Simulation summary

crystal; symmetry; measured; functional; remark; heat of formation [eV atom⁻¹]
Na4SO5; I4, tetragonal; -; LDA; doubtful: it includes the strain energy of another functional's geometry; -1.78
Zn2SrK2S4; C2/m, monoclinic; -; PET-MAD-S 1.6 (machine-learned potential); -; -1.49
InPd2Zn; Fm-3m, cubic; -; HSE06; -; -0.71
dihafnium nitride; P42/mnm, tetragonal; -; HSE06; doubtful: it includes the strain energy of another functional's geometry; -1.28
NbIrSi; Pnma; -; HSE06; -; -1.04
Li7Pt; Fm-3m, cubic; -; PBEsol; -; -0.14
CoMo4Nb5; P4/mmm, tetragonal; -; SevenNet-l3i5 (machine-learned potential); -; -0.11
Sn3Bi2P6; R3m, rhombohedral; -; vdW-DF-cx; doubtful: it includes the strain energy of another functional's geometry; 0.03
AuSrO2; C2/m, monoclinic; -; PBEsol; -; -1.60
Mn6PdFe2; C2/m, monoclinic; -; PBEsol; "not the ground state; doubtful"; 0.05
Au5Ge; R32, rhombohedral; -; HSE06; -; 0.05
NiPtAg12; P-1; -; PBEsol; -; 0.05
ReSnTe4; P2/m, monoclinic; -; r2SCAN+rVV10; -; 0.00
Sn2Pb2HgTe5; Cm; -; PBEsol; -; -0.26
AlMo2TiC2; P63/mmc, hexagonal; -; MACE-MPA-0 (machine-learned potential); -; -0.48
VZrGe; I4/mmm, tetragonal; -; BEEF-vdW; doubtful: it includes the strain energy of another functional's geometry; -0.64
Cs2InI5; P4/mmm; -; PBEsol+D3(BJ); doubtful: it includes the strain energy of another functional's geometry; -1.37
IrO2; P42/mnm; formation enthalpy = -241.5 kJ/mol (298 K); HSE06; doubtful: it includes the strain energy of another functional's geometry; -0.76
AlIr5Nb2; Pmmm, orthorhombic; -; r2SCAN; -; -0.70
CuZn3Hg2Mg2S8; Pm, monoclinic; -; r2SCAN; -; -0.81
InTiSc2; P4/mmm, tetragonal; -; PBEsol; -; -0.21
Ta2PbO2F8; P-1, triclinic; -; HSE06; doubtful: it includes the strain energy of another functional's geometry; -3.03
Sb2STe2; C2/m; -; mBEEF; doubtful: it includes the strain energy of another functional's geometry; 0.04
BiYO4; I41/amd, tetragonal; -; PBEsol; -; -1.93